{"compound": "AgO (silver(I,III) oxide)", "space_group": "P42/mmc, no. 131", "system": "(101) slab, 5.6 Å thin film", "method": "GGA-PBEsol", "mean nearest-neighbour (NN) spacing [Å]": 2.036, "slab thickness between the outermost nuclei [Å]": 3.872, "shortest interatomic distance [Å]": 2.025}
{"compound": "Cd1 S3 Te2 Zn4(11-20) surface", "space_group": "R3m, no. 160", "system": "6.2 Å thin film", "method": "GGA-PBE", "mean nearest-neighbour (NN) spacing [Å]": 2.389, "slab thickness between the outermost nuclei [Å]": 4.835, "shortest interatomic distance [Å]": 2.264}
{"compound": "Fe2 Ni1 Ru1(110) surface", "space_group": "P4/mmm, no. 123", "system": "8.4 Å thin film", "method": "GGA-PBE", "mean nearest-neighbour (NN) spacing [Å]": 2.461, "slab thickness between the outermost nuclei [Å]": 6.592, "shortest interatomic distance [Å]": 2.435}
{"compound": "Cr1 Mo1 Si2(001) surface", "space_group": "P21, no. 4", "system": "9.4 Å thin film", "method": "GGA-PBEsol", "remark": "doubtful", "mean nearest-neighbour (NN) spacing [Å]": 2.390, "slab thickness between the outermost nuclei [Å]": 7.685, "shortest interatomic distance [Å]": 2.344}
{"compound": "Ge3 La1 Rh1(100) surface", "space_group": "I4mm, no. 107", "system": "4.4 Å thin film", "method": "r²SCAN", "mean nearest-neighbour (NN) spacing [Å]": 2.610, "slab thickness between the outermost nuclei [Å]": 2.615, "shortest interatomic distance [Å]": 2.447}
{"compound": "PtNiCu2", "space_group": "Pmm2", "system": "(110) surface, 4.2 Å film", "method": "GGA-PBEsol", "mean nearest-neighbour (NN) spacing [Å]": 2.512, "slab thickness between the outermost nuclei [Å]": 2.161, "shortest interatomic distance [Å]": 2.462}
{"compound": "Ni1 Pt1 Te2(11-20) surface", "space_group": "R3m, no. 160", "system": "7.8 Å thin film", "method": "GGA-PBEsol", "mean nearest-neighbour (NN) spacing [Å]": 2.515, "slab thickness between the outermost nuclei [Å]": 6.258, "shortest interatomic distance [Å]": 2.465}
{"compound": "NiAs-type zirconium monotelluride(11-20) surface", "system": "7.4 Å thin film", "method": "GGA-PBEsol", "mean nearest-neighbour (NN) spacing [Å]": 2.806, "slab thickness between the outermost nuclei [Å]": 6.065, "shortest interatomic distance [Å]": 2.732}
{"compound": "Cd3 Se1 Te2(010) surface", "space_group": "Imm2, no. 44", "system": "13.5 Å thin film", "method": "r²SCAN", "mean nearest-neighbour (NN) spacing [Å]": 2.705, "slab thickness between the outermost nuclei [Å]": 11.79, "shortest interatomic distance [Å]": 2.617}
{"compound": "C2 Hf3 N1(001) surface", "space_group": "I4/mmm, no. 139", "system": "6.9 Å thin film", "method": "GGA-PBEsol", "mean nearest-neighbour (NN) spacing [Å]": 2.232, "slab thickness between the outermost nuclei [Å]": 4.574, "shortest interatomic distance [Å]": 2.177}
{"compound": "KBiS2", "space_group": "R-3m", "system": "(11-20) surface, 4.2 Å film", "method": "r²SCAN", "mean nearest-neighbour (NN) spacing [Å]": 2.677, "slab thickness between the outermost nuclei [Å]": 2.372, "shortest interatomic distance [Å]": 2.523}
{"compound": "Ga1 In1 N2(11-20) surface", "space_group": "P3m1, no. 156", "system": "6.7 Å thin film", "method": "GGA-PBEsol", "mean nearest-neighbour (NN) spacing [Å]": 1.941, "slab thickness between the outermost nuclei [Å]": 5.335, "shortest interatomic distance [Å]": 1.849}
{"compound": "Bi1 Pd1(10-10) surface", "space_group": "P63/mmc, no. 194", "system": "14.7 Å thin film", "method": "GGA-PBEsol", "mean nearest-neighbour (NN) spacing [Å]": 2.795, "slab thickness between the outermost nuclei [Å]": 13.11, "shortest interatomic distance [Å]": 2.782}
{"compound": "Cu4 Ni1(100) surface", "space_group": "C2/m, no. 12", "system": "3.6 Å thin film", "method": "LDA", "mean nearest-neighbour (NN) spacing [Å]": 2.401, "slab thickness between the outermost nuclei [Å]": 2.206, "shortest interatomic distance [Å]": 2.396}
{"compound": "C1 Hf1 N2 Ti2(10-10) surface", "space_group": "P-3m1, no. 164", "system": "10.6 Å thin film", "method": "LDA", "mean nearest-neighbour (NN) spacing [Å]": 2.042, "slab thickness between the outermost nuclei [Å]": 9.354, "shortest interatomic distance [Å]": 1.940}
{"compound": "Ba1 Mn2 P2(101) surface", "space_group": "I4/mmm, no. 139", "system": "10.8 Å thin film", "method": "GGA-PBEsol", "mean nearest-neighbour (NN) spacing [Å]": 2.424, "slab thickness between the outermost nuclei [Å]": 9.682, "shortest interatomic distance [Å]": 2.214}
{"compound": "Ge2 La1 Mn2(101) surface", "space_group": "I4/mmm, no. 139", "system": "7.6 Å thin film", "method": "GGA-PBE", "mean nearest-neighbour (NN) spacing [Å]": 2.547, "slab thickness between the outermost nuclei [Å]": 6.510, "shortest interatomic distance [Å]": 2.389}
{"compound": "ThCr2Si2-type BaRh2As2", "space_group": "I4/mmm", "system": "(101) surface, 3.8 Å film", "method": "r²SCAN", "mean nearest-neighbour (NN) spacing [Å]": 2.552, "slab thickness between the outermost nuclei [Å]": 2.580, "shortest interatomic distance [Å]": 2.352}
{"compound": "C3 Hf1 Ta2(10-10) surface", "space_group": "P-3m1, no. 164", "system": "11.0 Å thin film", "method": "GGA-PBEsol", "mean nearest-neighbour (NN) spacing [Å]": 2.111, "slab thickness between the outermost nuclei [Å]": 9.761, "shortest interatomic distance [Å]": 1.989}
{"compound": "Ag2CuSn", "space_group": "Pmn21", "system": "(100) surface, 4.6 Å film", "method": "GGA-PBEsol", "mean nearest-neighbour (NN) spacing [Å]": 2.739, "slab thickness between the outermost nuclei [Å]": 2.476, "shortest interatomic distance [Å]": 2.715}
{"compound": "In1 O3 Sc1(0001) surface", "space_group": "R-3, no. 148", "system": "4.8 Å thin film", "method": "GGA-PBEsol", "mean nearest-neighbour (NN) spacing [Å]": 2.005, "slab thickness between the outermost nuclei [Å]": 3.123, "shortest interatomic distance [Å]": 1.985}
{"compound": "NiAs-type IrSn(10-10) surface", "space_group": "P63/mmc, no. 194", "system": "10.4 Å thin film", "method": "GGA-PBEsol", "mean nearest-neighbour (NN) spacing [Å]": 2.642, "slab thickness between the outermost nuclei [Å]": 8.576, "shortest interatomic distance [Å]": 2.609}
{"compound": "Pb2 Rh1(101) surface", "space_group": "I4/mcm, no. 140", "system": "8.8 Å thin film", "method": "GGA-PBEsol", "mean nearest-neighbour (NN) spacing [Å]": 2.767, "slab thickness between the outermost nuclei [Å]": 7.204, "shortest interatomic distance [Å]": 2.687}
{"compound": "4Hb-tantalum diselenide", "system": "2D sheet, number of layers: 2", "method": "r2SCAN+D3(BJ)", "mean nearest-neighbour (NN) spacing [Å]": 2.593, "distance between the outermost atomic planes [Å]": 9.611, "mean interlayer distance [Å]": 6.317}
{"compound": "SnGeTe2", "space_group": "Cm", "system": "(010) surface, 6.4 Å film", "method": "GGA-PBEsol", "mean nearest-neighbour (NN) spacing [Å]": 2.752, "slab thickness between the outermost nuclei [Å]": 4.275, "shortest interatomic distance [Å]": 2.566}
{"compound": "Cl1 K1 O4", "system": "(001)-oriented slab, approximately 7 Å thick, with Se on the outermost O sites", "method": "GGA-PBE", "mean nearest-neighbour (NN) spacing [Å]": 1.822, "distance between the outermost atomic planes [Å]": 8.322, "dNN between a substituted site and the rest of the film [Å]": 2.148}
{"compound": "C2 Ru1(100) surface", "space_group": "Pmmn, no. 59", "system": "6.4 Å thin film", "method": "r²SCAN", "mean nearest-neighbour (NN) spacing [Å]": 1.632, "slab thickness between the outermost nuclei [Å]": 4.971, "shortest interatomic distance [Å]": 1.330}
{"compound": "scheelite strontium tungstate(001) surface", "system": "5.9 Å thin film", "method": "r²SCAN", "mean nearest-neighbour (NN) spacing [Å]": 1.911, "slab thickness between the outermost nuclei [Å]": 4.761, "shortest interatomic distance [Å]": 1.771}
{"compound": "Ti4O5", "space_group": "I4/m", "system": "(100) surface, 13.3 Å film", "method": "GGA-PBE", "mean nearest-neighbour (NN) spacing [Å]": 2.011, "slab thickness between the outermost nuclei [Å]": 12.51, "shortest interatomic distance [Å]": 1.911}
{"compound": "3R-MoS2", "space_group": "R3m", "system": "sheet, 5 layers", "method": "PBE+D3(BJ)", "mean nearest-neighbour (NN) spacing [Å]": 2.400, "distance between the outermost atomic planes [Å]": 27.17, "mean interlayer distance [Å]": 6.008}
{"compound": "Fe1 Mo1 Si2(100) surface", "space_group": "P21, no. 4", "system": "13.9 Å thin film", "method": "GGA-PBEsol", "mean nearest-neighbour (NN) spacing [Å]": 2.337, "slab thickness between the outermost nuclei [Å]": 12.80, "shortest interatomic distance [Å]": 2.252}
{"compound": "Au", "space_group": "Fm-3m", "system": "(111) surface, 7.2 Å film", "method": "GGA-PBE", "mean nearest-neighbour (NN) spacing [Å]": 2.952, "slab thickness between the outermost nuclei [Å]": 4.835, "shortest interatomic distance [Å]": 2.952}